Simulation summary

RbSmS$_{2}$(0001) (R$\bar{3}$m) on top of SrF$_{2}$(111) (Fm$\bar{3}$m) | r2SCAN+rVV10 | work of interfacial separation 0.209 J/m2 | smallest cross-interface atomic separation 3.00 angstrom | interface dipole potential -0.400 eV
RbCl(110) (Fm$\bar{3}$m) on top of InP(110) (F$\bar{4}$3m) | r2SCAN+rVV10 | work of interfacial separation 0.305 J/m2 | smallest cross-interface atomic separation 2.57 angstrom | interface dipole potential -1.55 eV
Nb$_{3}$Te(100) (Pm$\bar{3}$n) on top of ZrO$_{2}$(100) (Pca2$_{1}$), lattice match 2 | r2SCAN+rVV10 (remark: this method failed a lab check: work of separation) | work of interfacial separation 2.36 J/m2
Si$_{3}$Ge(110) (P$\bar{4}$m2) [diamond structure (100)] on top of RbBr(100) (Fm$\bar{3}$m) | r2SCAN+rVV10 | work of interfacial separation 0.283 J/m2 | smallest cross-interface atomic separation 2.60 angstrom | interface dipole potential 1.14 eV
ScPO$_{4}$(100) (I4$_{1}$/amd) on top of InP(110) (F$\bar{4}$3m) | r2SCAN+rVV10 | work of interfacial separation 0.832 J/m2 | smallest cross-interface atomic separation 2.30 angstrom | interface dipole potential 0.140 eV
Cr(110) deposited on La$_{2}$SiO$_{5}$($\bar{1}$01) (X1 oxyorthosilicate structure) | r2SCAN+rVV10 (remark: this method failed a lab check: a work of adhesion's change between two substrates) | work of separation (WoS) 1.50 J/m2 | work of adhesion W$_{ad}$ (at most 2γ_metal) 1.50 J/m2 | contact angle 121 °
La$_{4}$Ti$_{3}$O$_{12}$(01$\bar{1}$2) (R$\bar{3}$) on top of TiO$_{2}$(101) (P4$_{2}$/mnm) | r2SCAN+rVV10 | work of interfacial separation 1.79 J/m2 | smallest cross-interface atomic separation 1.82 angstrom | interface dipole potential -2.71 eV
CuAlO$_{2}$(10$\bar{1}$0) (P6$_{3}$/mmc) on top of NaBr(100) (Fm$\bar{3}$m) | r2SCAN+rVV10 | work of interfacial separation 0.311 J/m2 | smallest cross-interface atomic separation 2.77 angstrom | interface dipole potential 0.432 eV
TmIn$_{3}$(111) (Pm$\bar{3}$m) on top of CuAlO$_{2}$(11$\bar{2}$0) (R$\bar{3}$m), lattice match 3 | r2SCAN+rVV10 (remark: this method failed a lab check: work of separation) | work of interfacial separation 1.19 J/m2
P212121 BaGeO3(001) on R-3m GeSb2Te4(0001) | r2SCAN+rVV10 | work of interfacial separation 0.284 J/m2 | smallest cross-interface atomic separation 3.10 angstrom | interface dipole potential -0.319 eV
MgCl$_{2}$(0001) (P$\bar{3}$m1) on top of KTbS$_{2}$(0001) (R$\bar{3}$m), lattice match 2 | r2SCAN+rVV10 | work of interfacial separation 0.136 J/m2 | smallest cross-interface atomic separation 3.10 angstrom | interface dipole potential 0.215 eV
P42/mnm TaO2(100) on Fd-3m ZnAl2O4(111) | r2SCAN+rVV10 (remark: this method failed a lab check: work of separation) | work of interfacial separation 1.50 J/m2
Ru(0001) (P6$_{3}$/mmc) on top of BaS(100) (Fm$\bar{3}$m) | r2SCAN+rVV10 (remark: this method failed a lab check: work of separation) | work of interfacial separation 1.17 J/m2
Fd-3m YPt2(111) on P6/mmm CoSn(0001) | r2SCAN+rVV10 | work of interfacial separation 3.60 J/m2 | smallest cross-interface atomic separation 2.52 angstrom | Φ(YPt$_{2}$) − Φ(CoSn) 0.263 eV
AlAs(100) (F$\bar{4}$3m) on top of Cu$_{2}$CdGeSe$_{4}$(001) (I$\bar{4}$2m) | r2SCAN+rVV10 | work of interfacial separation 1.40 J/m2 | smallest cross-interface atomic separation 2.35 angstrom | interface dipole potential 1.21 eV
Tm(10$\bar{1}$0) (P6$_{3}$/mmc) on top of BaNbO$_{3}$(100) (Pm$\bar{3}$m) | r2SCAN+rVV10 | work of interfacial separation 2.35 J/m2 | smallest cross-interface atomic separation 2.29 angstrom | Φ(Tm) − Φ(BaNbO$_{3}$) 1.18 eV
PaN(100) (Fm$\bar{3}$m) on top of ScAs(100) (Fm$\bar{3}$m) | r2SCAN+rVV10 | work of interfacial separation 1.64 J/m2 | smallest cross-interface atomic separation 2.91 angstrom | Φ(PaN) − Φ(ScAs) -1.59 eV
SnSe(100) (Pnma) on top of LaVO$_{4}$(001) (P2$_{1}$/c) | r2SCAN+rVV10 | work of interfacial separation 0.410 J/m2 | smallest cross-interface atomic separation 2.51 angstrom | interface dipole potential -0.0269 eV
CuTe(001) (Pmmn) on top of Cr$_{5}$B$_{3}$(112) (I4/mcm) | r2SCAN+rVV10 | work of interfacial separation 2.36 J/m2 | smallest cross-interface atomic separation 2.52 angstrom | Φ(CuTe) − Φ(Cr$_{5}$B$_{3}$) -0.560 eV
Na$_{2}$HgO$_{2}$(110) (I4/mmm) on top of GaAs(110) (F$\bar{4}$3m) | r2SCAN+rVV10 | work of interfacial separation 0.615 J/m2 | smallest cross-interface atomic separation 1.92 angstrom | interface dipole potential -2.25 eV
P(010) (Cmce) on top of BaTe(100) (Fm$\bar{3}$m) | r2SCAN+rVV10 | work of interfacial separation 0.416 J/m2 | smallest cross-interface atomic separation 3.41 angstrom | interface dipole potential 0.432 eV
FeNi$_{3}$(111) (Pm$\bar{3}$m) on top of TaN(11$\bar{2}$0) (P$\bar{6}$m2) | r2SCAN+rVV10 | work of interfacial separation 3.85 J/m2 | smallest cross-interface atomic separation 1.94 angstrom | Φ(FeNi$_{3}$) − Φ(TaN) 0.381 eV
La$_{2}$O$_{3}$(0001) (P$\bar{3}$m1) on top of Ca$_{5}$P$_{3}$O$_{12}$F(11$\bar{2}$0) (P6$_{3}$/m) | r2SCAN+rVV10 | work of interfacial separation 0.930 J/m2 | smallest cross-interface atomic separation 2.17 angstrom | interface dipole potential 0.734 eV
CaSO$_{4}$(001) (Cmcm) on top of BAs(110) (F$\bar{4}$3m) | r2SCAN+rVV10 | work of interfacial separation 0.230 J/m2 | smallest cross-interface atomic separation 3.07 angstrom | interface dipole potential -0.00876 eV
In(101) (I4/mmm) on top of YPd$_{3}$(100) (Pm$\bar{3}$m), lattice match 2 | r2SCAN+rVV10 | work of interfacial separation 2.97 J/m2 | smallest cross-interface atomic separation 2.65 angstrom | Φ(In) − Φ(YPd$_{3}$) -0.886 eV
HgIn(11$\bar{2}$0) (R$\bar{3}$m) on top of TaNi$_{2}$(112) (I4/mmm) | r2SCAN+rVV10 | work of interfacial separation 3.13 J/m2 | smallest cross-interface atomic separation 2.57 angstrom | Φ(HgIn) − Φ(TaNi$_{2}$) -0.496 eV
Fm-3m LiH(100) on F-43m GaP(110) | r2SCAN+rVV10 | work of interfacial separation 0.597 J/m2 | smallest cross-interface atomic separation 1.70 angstrom | interface dipole potential -1.67 eV
R-3 SbI3(0001) on R-3m Sb2Te2Se(0001) | r2SCAN+rVV10 | work of interfacial separation 0.261 J/m2 | smallest cross-interface atomic separation 4.06 angstrom | interface dipole potential -0.0230 eV
NaI(100) (Fm$\bar{3}$m) on top of Si(110) (Fd$\bar{3}$m), lattice match 3 | r2SCAN+rVV10 | work of interfacial separation 0.307 J/m2 | smallest cross-interface atomic separation 2.62 angstrom | interface dipole potential -1.27 eV
Ag$_{2}$ZnSnS$_{4}$(103) (I$\bar{4}$2m) on top of CuInS$_{2}$(103) (I$\bar{4}$2d) | r2SCAN+rVV10 | work of interfacial separation 1.43 J/m2 | smallest cross-interface atomic separation 2.36 angstrom | interface dipole potential -0.515 eV
Pm-3m PdCu3(100) on R-3m CuAlO2(01-12) | r2SCAN+rVV10 (remark: this method failed a lab check: work of separation) | work of interfacial separation 1.39 J/m2
ScVO$_{4}$(101) (I4$_{1}$/amd) on top of NaLuS$_{2}$(10$\bar{1}$4) (R$\bar{3}$m) | r2SCAN+rVV10 | work of interfacial separation 0.739 J/m2 | smallest cross-interface atomic separation 2.24 angstrom | interface dipole potential -0.917 eV